Computed values

| compound | case | functional | remark | result |
|---|---|---|---|---|
| bare W(110) surface | reaction MoO2Cl2 → MoOCl2* + O* at a full inhibitor layer of butanal (bound by butanal → C4H7O* + ½ H2; 4.0 per nm²), lateral cell area 1.48 nm², under 10 Pa of gas | transition-state theory on optB88-vdW//r2SCAN+rVV10 | not checked against measurements; the inhibitors move aside, over an unknown barrier; with estimated vibrations | log10 of the rate constant of the reverse reaction in s⁻¹ at 400 °C 9.8; log10 of the site-normalised forward rate (s⁻¹) at 400 °C, reverse step neglected 4.2 |
| bare Ru(0001) | reaction MoCl5 → MoCl4* + Cl* at a full inhibitor layer of trimethoxy(propyl)silane (bound by Si(nPr)(OMe)3 → SiC6H15O3* + ½ H2; 1.9 per nm²), 1.57 nm² cell, gas at 10 Pa | transition-state theory on optB88-vdW//r2SCAN+rVV10 | not checked against measurements; an unconfirmed saddle; the inhibitors move aside, over an unknown barrier; with estimated vibrations | log10 of the rate constant of the reverse reaction in s⁻¹ at 400 °C 12.5 |
| TiN (100), bare | reaction MoCl5 → MoCl4* + Cl* at a full inhibitor layer of ethanol (bound by EtOH → C2H5O* + ½ H2; 6.7 per nm²), lateral cell area 1.78 nm², under 10 Pa of gas | transition-state theory on r2SCAN+rVV10 | not checked against measurements; a product has no bond to the surface, and might desorb; an unconfirmed saddle; each molecule is taken to wait as the bound ion; with estimated vibrations | log10 of the rate constant of the reverse reaction in s⁻¹ at 400 °C 6.7 |